Cl substituting for Co at the (112)[1-10] Σ3 symmetric tilt grain boundary in fluorite-type CoSi2, one Co atom replaced by solute per 1.04 nm² of GB, 1.2 Å from the boundary plane
functional: DFT-r2SCAN
remark: not checked against measurements
segregation energy from a substitutional site in bulk CoSi2 (negative if bound): -0.10 eV

substitutional Cl on the Si site at the Si-terminated CoSi2(111)/β-Si3N4(0001) coincidence interface, one impurity atom per 0.49 nm², near-coincidence match of 4:1 surface cells, in-plane rotation 0°, misfit accommodated by straining Si3N4 -1.2% and -1.2%
functional: DFT-PBEsol
remark: not checked against measurements; an idealized interface, with no sites tried inside the Si3N4
segregation energy from a substitutional site in bulk CoSi2 (negative if bound) (most stable site): -0.36 eV

Si substituting for Co at the coincidence interface of Si-terminated CoSi2(111) with N-terminated wurtzite AlN(000-1), antisite areal density 1/1.10 nm⁻², 9:13 coincidence-site supercell, twisted by 13.9°, with 0.7% and 0.7% strain on AlN
functional: RPBE
remark: not checked against measurements; an idealized interface, with no sites tried inside the AlN
segregation energy from a substitutional site in bulk CoSi2 (negative if bound) (most stable site): -0.75 eV

Cl substituting for Si at the coincidence interface of Si-terminated CoSi2(111) with bcc Ta(110), substituting on the most open Si site, one solute atom per 1.22 nm², matched at 5:8 surface cells, rotated by 24.7°, Ta strained by 0.5% and -1.5%
functional: DFT-r2SCAN
remark: not checked against measurements; an idealized interface, with no sites tried inside the Ta
segregation energy from a substitutional site in bulk CoSi2 (negative if bound): -0.99 eV

substitutional C on the Si site at the Si-terminated CoSi2(111)/Ti(0001) coincidence interface, 0.86 nm² of interface per solute atom, supercell with 7:12 surface cells, rotation angle 10.9°, in-plane strains in Ti of -2.2% and -2.2%
functional: DFT-PBEsol
remark: not checked against measurements; an idealized interface, with no sites tried inside the Ti; the partner has distorted; the interface was relaxed in a higher electronic state; the solute relaxes over 1 Å off that site
segregation energy from a substitutional site in bulk CoSi2 (negative if bound) (most stable site): -2.21 eV

Co incorporated on the Si sublattice where Si-terminated CoSi2(111) meets N-terminated WC-type TaN(0001) in a coincidence lattice, antisite defect on an Si site 2.5 Å off the interface plane, 1 antisite per 0.86 nm², 7:12 surface-cell ratio, 10.9° in-plane rotation, TaN under -2.2% and -2.2% strain
functional: DFT-r2SCAN
remark: not checked against measurements; an idealized interface, with no sites tried inside the TaN; a lower structure may exist; the clean interface may be only metastable
segregation energy from a substitutional site in bulk CoSi2 (negative if bound): -0.45 eV

B substituting for Si at the coincidence interface of Si-terminated CoSi2(111) with Ru(0001), substituting for Si 0.5 Å from the interface plane, one solute atom per 0.86 nm², matched at 7:13 surface cells, rotated by 5.2°, Ru strained by 2% and 2%
functional: DFT-r2SCAN
remark: not checked against measurements; an idealized interface, with no sites tried inside the Ru
segregation energy from a substitutional site in bulk CoSi2 (negative if bound): -0.91 eV

Co substituting for Si at the coincidence interface of Si-terminated CoSi2(111) with two sheets of graphene, 3:7 surface-cell matching with a 10.9° twist, graphene strained in plane by 0.1% and 0.1%, one antisite per 1.10 nm²
functional: r2SCAN+rVV10
remark: not checked against measurements; an idealized interface, with no sites tried inside the graphene; the antisite atom relaxes over 1 Å off that site
segregation energy from a substitutional site in bulk CoSi2 (negative if bound) (most stable site): -0.92 eV

S replacing Si at the coincidence interface between Si-terminated CoSi2(111) and Si-terminated 3C-SiC(111), on the most loosely packed Si site, 1.10 nm²/solute, 9:13 matched surface cells, rotated 13.9°, SiC strained by 1.5%/1.5%
functional: DFT-r2SCAN
remark: not checked against measurements; an idealized interface, with no sites tried inside the SiC
segregation energy from a substitutional site in bulk CoSi2 (negative if bound): -1.26 eV